Computed values

Task: estimate the result of a mean-field microkinetic model on optB88-vdW//rev-vdW-DF2 (worse than guessing on published processes) for Rh growth on Rh(100) by thermal ALD with successive exposures to (1,5-cyclooctadiene)(cyclopentadienyl)rhodium, O2 and H2 (doses: 10 Pa for 2 s then 100 Pa for 10 s then 100 Pa for 10 s, with 5 s purges, cod: 1,5-cyclooctadiene) (remark: this model missed its lab check; the model has no sink for the precursor's carbon, so any that stays limits growth; no sign that the precursor is stable; saturation is unsure, as dense layers rebuild the surface).
Answer: highest temperature of the ALD window (scanned from 50 to 400 °C) 400 °C